DFT results

At the ωB97M-V/SMD//B3LYP-D4 level, the third TS of aqueous Si–N bond scission by H₂SO₄ in Si(NHSiH₃)₂(OH)-NHSiH₃ (a molecular model of silicon nitride) (3 further explicit waters, etchant at 1 mol/L, its parts already together, associative path; at this point: Si-N breaks) shows a WBI of the Si–N bond to the leaving group of 0.14, an IAO-derived charge of the silicon center of 1.82 e and a charge of the departing N atom in the intrinsic atomic orbital basis of -0.98 e. According to ωB97M-V/SMD//B3LYP-D4, the second intermediate in the aqueous cleavage of the Si-N bond of Si(NH2)2(OH)-NHSiH3 (a cluster model of silicon nitride) by HF with HCl (3 further explicit waters, etchant at 1 mol/L, its parts already together, associative path; at this point: adduct) has a WBI of the Si–N bond to the leaving group of 0.67, an IAO-derived charge of the silicon center of 1.81 e, a charge of the departing N atom in the intrinsic atomic orbital basis of -1.20 e and a Wiberg bond order of the new Si–F bond of 0.49. At the ωB97M-V/SMD//B3LYP-D4 level, the Si(OH)₃-NH₂ cluster model of silicon nitride at the third transition state of Si–N cleavage by OH⁻(aq) (1 further explicit water, etchant at 1 mol/L, associative path; at this point: H transfer) shows a WBI of the Si–N bond to the leaving group of 0.36, an IAO-derived charge of the silicon center of 1.83 e and a charge of the departing N atom in the intrinsic atomic orbital basis of -0.76 e. According to ωB97M-V/SMD//B3LYP-D4, the second transition state for Si-N bond cleavage in the silicon nitride cluster model Si(NH₂)₂(OH)-NHSiH₃ by H₂SO₄ in water (3 further explicit waters, etchant at 1 mol/L, its parts already together, associative path; at this point: Si-O forms) has a WBI of the Si–N bond to the leaving group of 0.76, an IAO-derived charge of the silicon center of 1.80 e, a charge of the departing N atom in the intrinsic atomic orbital basis of -1.21 e and a Si-O WBO (bond being formed) of 0.04. At the ωB97M-V/SMD//B3LYP-D4 level, the second transition state in the aqueous cleavage of the Si-N bond of SiCl(OH)2-NHSiH3 (a cluster model of nitride with leftover Cl) by HF with H3O⁺ (3 further explicit waters, etchant at 1 mol/L, its parts already together, associative path; at this point: Si-N breaks) shows a WBI of the Si–N bond to the leaving group of 0.20, an IAO-derived charge of the silicon center of 1.78 e and a charge of the departing N atom in the intrinsic atomic orbital basis of -0.99 e. At the ωB97M-V/SMD//B3LYP-D4 level, the third transition state in the aqueous cleavage of the Si-N bond of Si(NH2)2F-NHSiH3 (a cluster model of silicon nitride) by water (helped by NH4⁺) (3 further explicit waters, etchant at 1 mol/L, associative path; at this point: 2 H transfers) shows a WBI of the Si–N bond to the leaving group of 0.78, an IAO-derived charge of the silicon center of 1.81 e and a charge of the departing N atom in the intrinsic atomic orbital basis of -1.18 e. At the ωB97M-V/SMD//B3LYP-D4 level, the first intermediate in the aqueous cleavage of the Si-N bond of Si(NHSiH3)(OSiH3)(OH)-NHSiH3 (a cluster model of silicon oxynitride) by HF with H3O⁺ (3 further explicit waters, etchant at 1 mol/L, its parts already together, associative path; at this point: adduct) shows a WBI of the Si–N bond to the leaving group of 0.41, an IAO-derived charge of the silicon center of 1.84 e, a charge of the departing N atom in the intrinsic atomic orbital basis of -0.94 e and a Wiberg bond order of the new Si–F bond of 0.49. At the ωB97M-V/SMD//B3LYP-D4 level, the third transition state in the aqueous cleavage of the Si-N bond of Si(OSiH3)(NH2)2-NHSiH3 (a cluster model of silicon oxynitride) by water (3 further explicit waters, in pure water, associative path; at this point: H transfer) shows a WBI of the Si–N bond to the leaving group of 0.41, an IAO-derived charge of the silicon center of 1.77 e and a charge of the departing N atom in the intrinsic atomic orbital basis of -0.95 e. According to ωB97M-V/SMD//B3LYP-D4, the first intermediate in the aqueous cleavage of the Si-N bond of SiF3-NHSiH3 (a cluster model of silicon nitride) by water (helped by H2SO4) (3 further explicit waters, etchant at 1 mol/L, its parts already together, associative path; at this point: adduct) has a WBI of the Si–N bond to the leaving group of 0.72, an IAO-derived charge of the silicon center of 1.99 e, a charge of the departing N atom in the intrinsic atomic orbital basis of -1.17 e and a Wiberg bond order of the new Si–O bond of 0.58. At the ωB97M-V/SMD//B3LYP-D4 level, the first transition state in the aqueous cleavage of the Si-N bond of Si(NH2)3-NH2 (a cluster model of silicon nitride) by water (helped by H2PO4⁻) (3 further explicit waters, etchant at 1 mol/L, associative path; at this point: Si-O forms) shows a WBI of the Si–N bond to the leaving group of 0.52, an IAO-derived charge of the silicon center of 1.73 e, a charge of the departing N atom in the intrinsic atomic orbital basis of -0.78 e and a Si-O WBO (bond being formed) of 0.22. At the ωB97M-V/SMD//B3LYP-D4 level, the second transition state in the aqueous cleavage of the Si-N bond of Si(NH2)3-NH2 (a cluster model of silicon nitride) by H3PO4 (3 further explicit waters, etchant at 1 mol/L, associative path; at this point: 2 H transfers) shows a WBI of the Si–N bond to the leaving group of 0.47, an IAO-derived charge of the silicon center of 1.75 e and a charge of the departing N atom in the intrinsic atomic orbital basis of -0.77 e. At the ωB97M-V/SMD//B3LYP-D4 level, the first transition state in the aqueous cleavage of the Si-N bond of Si(OSiH3)3-NHSiH3 (a cluster model of silicon oxynitride) by water (3 further explicit waters, in pure water, associative path; at this point: Si-O forms) shows a WBI of the Si–N bond to the leaving group of 0.76, an IAO-derived charge of the silicon center of 1.83 e, a charge of the departing N atom in the intrinsic atomic orbital basis of -1.16 e and a Si-O WBO (bond being formed) of 0.23. At the ωB97M-V/SMD//B3LYP-D4 level, the third intermediate in the aqueous cleavage of the Si-N bond of Si(NH2)3-N(SiH3)2 (a cluster model of silicon nitride) by NH2OH (by its O) (3 further explicit waters, etchant at 1 mol/L, associative path; at this point: adduct) shows a WBI of the Si–N bond to the leaving group of 0.59, an IAO-derived charge of the silicon center of 1.70 e and a charge of the departing N atom in the intrinsic atomic orbital basis of -1.32 e. According to ωB97M-V/SMD//B3LYP-D4, the third transition state in the aqueous cleavage of the Si-N bond of Si(NH2)F2-NH2 (a cluster model of silicon nitride) by F⁻ (3 further explicit waters, etchant at 1 mol/L, associative path; at this point: 2 H transfers) has a WBI of the Si–N bond to the leaving group of 0.63, an IAO-derived charge of the silicon center of 1.88 e and a charge of the departing N atom in the intrinsic atomic orbital basis of -0.95 e. According to ωB97M-V/SMD//B3LYP-D4, the second intermediate in the aqueous cleavage of the Si-N bond of Si(NH2)3-NH2 (a cluster model of silicon nitride) by HF with acetic acid (3 further explicit waters, etchant at 1 mol/L, its parts already together, associative path; at this point: adduct) has a WBI of the Si–N bond to the leaving group of 0.53, an IAO-derived charge of the silicon center of 1.79 e, a charge of the departing N atom in the intrinsic atomic orbital basis of -0.79 e and a Wiberg bond order of the new Si–F bond of 0.50. According to ωB97M-V/SMD//B3LYP-D4, the third transition state in the aqueous cleavage of the Si-N bond of Si(OSiH3)3-NHSiH3 (a cluster model of silicon oxynitride) by water (3 further explicit waters, in pure water, associative path; at this point: H transfer) has a WBI of the Si–N bond to the leaving group of 0.61, an IAO-derived charge of the silicon center of 1.82 e and a charge of the departing N atom in the intrinsic atomic orbital basis of -1.08 e.